C (carbon) [Fd-3m], silicon substitutional (Si_C), charge q = 0, n_def = 1×10²⁰ cm⁻³; r2SCAN + T-matrix and Boltzmann transport (remark: this method missed its lab check); mean phonon-defect scattering rate from the force-constant change alone (4 THz): 0.065 ns⁻¹; mean phonon-defect scattering rate from the force-constant change alone (6 THz): 0.34 ns⁻¹; mean phonon-defect scattering rate from the force-constant change alone (8 THz): 1.2 ns⁻¹; mean phonon-defect scattering rate from the force-constant change alone (12 THz): 7.3 ns⁻¹; mean phonon-defect scattering rate from the force-constant change alone (16 THz): 56 ns⁻¹; mean phonon-defect scattering rate from the force-constant change alone (24 THz): 66 ns⁻¹